DFT results

* MnAu3Zn2 (P4/mmm): r2SCAN resistivity–mean free path product along the worst axis 11.7 ×10⁻¹⁶ Ω m², spin polarization P of the electric current 24 %
* Pt2KTe3 (#166): r2SCAN+rVV10 elastic stiffness constant C11 80.4 GPa, elastic stiffness constant C12 28.8 GPa, elastic stiffness constant C13 17.9 GPa, elastic stiffness constant C33 29.2 GPa, elastic stiffness constant C44 10.2 GPa, elastic stiffness constant C14 -1.3 GPa
* Mg2ZrCu (P4mm): r2SCAN magnetisation μ0M 0.12 T, spin polarization at EF 12 %
* PuCeSr2O6 (#14): r2SCAN+U spin splitting between the valence band edges 1.19 eV, onset of opposite-spin states above the bottom of the conduction band 0.03 eV
* RhCs2Br2F4 (#139): HSE06 largest sphere-integrated Rh moment magnitude 0.65 μB
* YbNa4Ge2Se6 (#5): r2SCAN calculated bandgap 0.37 eV
* YHo2K3O6 (#12): r2SCAN occupation n_3p per K atom 6.0, mean energy of the filled potassium 3p states measured from the valence band edge -12.20 eV, occupation n_5d per Ho atom 1.3, mean energy of the filled holmium 5d states measured from the valence band edge -1.63 eV, occupation n_4d per Y atom 1.2, mean energy of the filled yttrium 4d states measured from the valence band edge -1.59 eV
* C5H16NO5P (#2): r2SCAN+rVV10 shifted to the HSE06 gap threshold energy for direct absorption of 1 per micrometer 7.77 eV, calculated absorption edge offset above Eg 0.63 eV, threshold energy for direct absorption of 10 per micrometer 9.09 eV, absorption coefficient at 589 nm from direct transitions 0.00 per μm, theoretical maximum power conversion efficiency of a 0.5 μm thick solar cell from direct absorption 0.0 %
* ZnCdMg2Se4 (#121): HSE06 calculated bandgap 2.72 eV
* MnYC2 (#38): r2SCAN L* value 71, CIE 1976 a* coordinate -3, CIE 1976 b* coordinate 4, C* 5
* Ca3RhC4 (C2/m): r2SCAN 3d-projected local density of states at the Fermi level per eV per calcium atom 0.26, 4d-projected local density of states at the Fermi level per eV per rhodium atom 0.19, 2p-projected local density of states at the Fermi level per eV per carbon atom 0.21
* Ga4Ir5W (#123): r2SCAN ε2^inter(3 eV) 15, ε2^inter(5 eV) 9.2